DFT results

r²SCAN+rVV10 predicts that an isolated slab of 7 cation layers cleaved from bulk Fm-3m fluorite CeO2 parallel to (110) (bare) (remark: not checked against measurements; the k-mesh can miss a band edge) has an E_vac − E_VBM averaged over both surfaces of 5.08 eV, an electron affinity E_vac − EC (avg. of both sides) of 3.32 eV and a computed band gap (counting any surface states) of 1.8 eV.
GGA-PBEsol predicts that the band of the Si-H stretch of SiH bonded to three Si (2 modes per cell) at the reacting site before the step SiH2Cl2(g) → SiH2Cl* + Cl* (at two bonded surface atoms (bare Ge and bare Ge)) on otherwise H-terminated Si(110) (1.3 nm² cell) (remark: not checked against measurements; rough, from few k-points) has a sum of the two in-plane components of the infrared intensity per cell of 150 km/mol.
r²SCAN predicts that a Zn atom (neighbours O at 1.92, 1.93, 1.99 and 2.00 Å; H at 2.12 Å; nearest metal Zn at 2.69 Å; 2.12 Å from the defect) at interstitial H (charge 0; as H on metal; nearest metals Zn at 1.7 Å, Zn at 1.8 Å, Zn at 2.1 Å, Zn at 3.0 Å and Zn at 3.1 Å) in amorphous indium zinc oxide with an atomic In:Zn ratio of 1:5 (remark: a learned potential made the glass; the structure isn't a minimum in HSE06; the isotropic part lacks core polarization; this form is never the stable one in HSE06) has an isotropic ⁶⁷Zn hyperfine coupling constant of -21.4 MHz, a zinc-67 principal hyperfine parameter A of smallest magnitude of -16.0 MHz, an intermediate-magnitude principal component of the zinc-67 hyperfine interaction of -20.6 MHz and a principal ⁶⁷Zn hyperfine coupling constant of largest magnitude of -27.5 MHz.
optB88-vdW//rev-vdW-DF2 predicts that CH3CH(CH3)NC(CH3)O(ads) on Co(0001) (remark: the same calculation in rev-vdW-DF2 missed its lab check) has a formation energy relative to CH4(g), H2O(g), NH3(g) and H2(g) of 3.07 eV.
rev-vdW-DF2 gives an ordered monolayer of the phosphonic acid C8H19O3P (R-PO(OH)2 → RPO3H* + H*, R = octyl, H* on a surface anion) on bare rutile TiO2(110) (5.23 molecules per nm², 2 per cell) (remark: sensitive to the slab's thickness; not every molecule is bonded to the surface; protons moved, so the layer isn't quite the equation's product) a total number of gauche linkages in the tails of 0 per cell, a mean number of adsorbate–substrate bonds of 1 per molecule and an average distance from the adsorbate's O to the surface Ti atoms it is bonded to of 2.04 angstrom.
r²SCAN ΔSCF on r²SCAN+rVV10 geometries gives a C atom (bonded to H, 2 C and Pt) of intact adsorbed Pt(MeCp)Me3 on NiSi(010) (clean surface, Pnma indexing, b = shortest axis) (coverage 0.89 per nm²) (remark: its lab check passed, but had no case like this; the thin slab distorts; the surface is metastable, as it has a lower form; partly dissociated, with a bond stretched by over 18%; at best metastable, as a reacted form is lower) a BE(C 1s) relative to the Fermi edge with single-line experimental calibration of 284.29 eV.
a collision-limit estimate on r²SCAN-D4//PBE0-D3(BJ) gives the gas-phase reaction [ZnCl(NEt2)]2 → 2 ZnCl(NEt2) (remark: not checked against measurements) an upper bound on log10(k∞/s⁻¹) at 200 °C of 1.9, an upper bound on log10(k∞/s⁻¹) at 300 °C of 5.0 and an upper bound on log10(k∞/s⁻¹) at 400 °C of 7.2.
r²SCAN gives Ti on Mo's site in α-MoSi2 [I4/mmm] (remark: not checked against measurements) a P_min, lowest principal value of the elastic dipole tensor Pij (P > 0 for expansion) of -0.4 eV, a middle principal value of the elastic dipole tensor Pij (positive = expands the crystal) of -0.4 eV and a highest principal component of the elastic dipole tensor, P_max (positive for expansion of the host) of 6.5 eV.
r²SCAN+rVV10 predicts that wurtzite-type AlN containing Ge at 18.8% of cation sites and charge-balancing cation vacancies at 6.25% of cation sites (stress-free, one quasi-random Al36Ge9N48 cell, uniform polarization reversal through the layered hexagonal structure) (remark: not checked against measurements) has an energy barrier for polarization reversal of 224.2 meV per formula unit, an E_reversed − E_initial (dopants fixed in place) of 10.2 meV per formula unit and a Ps along c (ΔP/2) of 135.9 μC/cm2.
r²SCAN gives a substrate-free layer, 1.1 nm thick, parallel to the (100) plane of Mo [No. 229] (7 atomic layers, with 10.1 N atoms/nm² adsorbed in an ordered layer on the top face, 300 K, current along [001]) (remark: not checked against measurements; magnetic here, unlike the bulk, perhaps spuriously; another spin state competes) a ballistic conductance per unit width at E − EF = -0.2 eV of 11.0 G₀/nm, a ballistic conductance per unit width at E − EF = -0.1 eV of 11.2 G₀/nm, a ballistic conductance per unit width at E − EF = +0.1 eV of 12.2 G₀/nm and a ballistic conductance per unit width at E − EF = +0.2 eV of 11.6 G₀/nm.
ωB97X-D3(BJ) predicts that the gas-phase protolysis Co(tmeda)Cl2 + HCOOH → Co(tmeda)(HCOO)Cl + HCl (tmeda: tetramethylethylenediamine) has a reacting Co-Cl bond length in reactant 1 of 2.21 angstrom, a MBO(Co–Cl) for the reacting bond in the first reactant of 0.85, an atomic charge of Co in the first reactant from Hirshfeld population analysis of 0.26 e, a bond distance d(H–O) (reactant 2, reacting bond) of 0.97 angstrom and a Mayer bond order of the reacting H-O bond in the second reactant of 0.95.
DD-PBE0 on HSE06 geometries predicts that H in an interstitial position in GaP (charge 0, spin 1/2, about C3v symmetry, nucleus: P with 4 Ga at 2.36 Å, 5.96 Å from the atom with the most spin, mean of 3 alike) (remark: this charge is never the stable one) has a local spin population from Voronoi analysis of 0.012 electrons.